With LAK on r2SCAN geometries, we obtain for an O atom (bonded to 1 In, 1 Ga and 2 Zn at 1.83 to 2.13 Å) in amorphous InGaZnO4 (cooled at 3 K/ps) (defect-free, quenched sample 5) (remark: such values missed their lab check; a learned potential made the glass; the sign means little, as η is near 1) a C_Q(¹⁷O) of -2.25 MHz.